According to LAK with a full core hole on r2SCAN geometries, an O atom (neighbours Ga at 1.84 Å (which has 4 O), Ga at 1.86 Å (4 O), In at 2.18 Å (5 O)) in amorphous InGaZnO₄ quenched at 270 K/ps (pristine, quenched model 4, 1 eV broadening, energies calibrated against the measured ZnO peak) (remark: not checked against measurements; a learned potential made the glass) has a peak cross-section of the O K-edge absorption (1st of 2 peaks) of 0.98 Mb and a peak cross-section of the O K-edge absorption (2nd of 2 peaks) of 1.09 Mb.
According to r2SCAN with half a core hole, an O atom (neighbours In at 2.11 Å (which has 5 O), In at 2.18 Å (6 O), In at 2.18 Å (6 O), In at 2.46 Å (6 O)) in amorphous In-Ga-Zn-O (In:Ga:Zn = 2:1:2) (pristine, quenched model 2, 1 eV broadening, energies calibrated against the measured ZnO peak) (remark: not checked against measurements; a learned potential made the glass) has a peak cross-section of the O K-edge absorption (1st of 3 peaks) of 1.38 Mb, a peak cross-section of the O K-edge absorption (2nd of 3 peaks) of 0.94 Mb and a peak cross-section of the O K-edge absorption (3rd of 3 peaks) of 0.82 Mb.
According to LAK with a full core hole on r2SCAN geometries, an O atom (neighbours Zn at 1.92 Å (which has 4 O), Zn at 1.94 Å (4 O), Zn at 1.96 Å (4 O), In at 2.17 Å (6 O); 2.98 Å from the defect) at an O vacancy (charge 0; the missing O was bonded to 2 In and 2 Zn; nearest metals In at 1.7 Å, Zn at 2.1 Å, In at 2.2 Å, Zn at 2.6 Å and Ga at 3.2 Å) in amorphous In-Ga-Zn oxide (In:Ga:Zn = 3:1:1) (1 eV broadening, energy scale calibrated to ZnO's measured peak) (remark: not checked against measurements; a learned potential made the glass) has a peak cross-section of the O K-edge absorption (1st of 2 peaks) of 1.10 Mb and a peak cross-section of the O K-edge absorption (2nd of 2 peaks) of 0.41 Mb.
At the r2SCAN with a full core hole level, an O atom (neighbours In at 2.08 Å (which has 5 O), In at 2.11 Å (5 O), In at 2.28 Å (6 O), In at 2.49 Å (6 O)) in amorphous In-Zn oxide (In:Zn = 1:1) (defect-free, quenched sample 1, 1 eV broadening, energy scale calibrated to ZnO's measured peak) (remark: not checked against measurements; a learned potential made the glass) shows a peak cross-section of the O K-edge absorption (1st of 4 peaks) of 0.95 Mb, a peak cross-section of the O K-edge absorption (2nd of 4 peaks) of 0.68 Mb, a peak cross-section of the O K-edge absorption (3rd of 4 peaks) of 0.73 Mb and a peak cross-section of the O K-edge absorption (4th of 4 peaks) of 0.71 Mb.
According to LAK with a full core hole on r2SCAN geometries, an O atom (neighbours Ga at 1.83 Å (which has 4 O), Zn at 2.16 Å (5 O), Zn at 2.18 Å (5 O), In at 2.19 Å (5 O); 3.35 Å from the defect) at an O vacancy (charge +2; the missing O was bonded to 2 In and 2 Zn; nearest metals Zn at 1.7 Å, In at 2.6 Å, Ga at 3.0 Å, Zn at 3.1 Å and Zn at 3.2 Å) in amorphous In-Ga-Zn-O (In:Ga:Zn = 1:1:2) (smeared by 1 eV, energy axis anchored to the peak position measured for ZnO) (remark: not checked against measurements; a learned potential made the glass; includes a lasting rearrangement of the glass) has a peak cross-section of the O K-edge absorption (1st of 3 peaks) of 1.00 Mb, a peak cross-section of the O K-edge absorption (2nd of 3 peaks) of 0.43 Mb and a peak cross-section of the O K-edge absorption (3rd of 3 peaks) of 0.43 Mb.
According to r2SCAN with half a core hole, an O atom (neighbours Ga at 1.81 Å (which has 4 O), Zn at 1.95 Å (4 O), In at 2.28 Å (4 O); 3.19 Å from the defect) at an O vacancy (charge 0; the missing O was bonded to 1 In and 2 Ga; nearest metals Ga at 1.4 Å, In at 1.7 Å, Ga at 2.9 Å, Zn at 3.3 Å and Ga at 3.4 Å) in amorphous In-Ga-Zn-O (In:Ga:Zn = 1:2:1) (smeared by 1 eV, energy axis anchored to the peak position measured for ZnO) (remark: not checked against measurements; a learned potential made the glass) has a peak cross-section of the O K-edge absorption (1st of 2 peaks) of 1.32 Mb and a peak cross-section of the O K-edge absorption (2nd of 2 peaks) of 0.49 Mb.
At the r2SCAN with a full core hole level, an O atom (neighbours In at 2.09 Å (which has 6 O), In at 2.11 Å (6 O), In at 2.24 Å (6 O), In at 2.25 Å (6 O)) in amorphous In-Ga-Zn-O (In:Ga:Zn = 5:1:3) (pristine, quenched model 1, 1 eV broadening, energies calibrated against the measured ZnO peak) (remark: not checked against measurements; a learned potential made the glass) shows a peak cross-section of the O K-edge absorption (1st of 3 peaks) of 1.08 Mb, a peak cross-section of the O K-edge absorption (2nd of 3 peaks) of 0.71 Mb and a peak cross-section of the O K-edge absorption (3rd of 3 peaks) of 0.72 Mb.
At the LAK with a full core hole on r2SCAN geometries level, an O atom (neighbours Zn at 1.95 Å (which has 4 O), Zn at 1.95 Å (4 O), In at 2.12 Å (5 O), Zn at 2.14 Å (5 O)) in amorphous In-Ga-Zn-O (In:Ga:Zn = 5:1:6) (pristine, quenched model 4, 1 eV broadening, energies calibrated against the measured ZnO peak) (remark: not checked against measurements; a learned potential made the glass) shows a peak cross-section of the O K-edge absorption (1st of 3 peaks) of 0.97 Mb, a peak cross-section of the O K-edge absorption (2nd of 3 peaks) of 0.60 Mb and a peak cross-section of the O K-edge absorption (3rd of 3 peaks) of 0.57 Mb.